DFT results

BaCaB$_4$F$_{16}$ (C2/m, monoclinic); r2SCAN+rVV10; average volume per atom 11 Å3/atom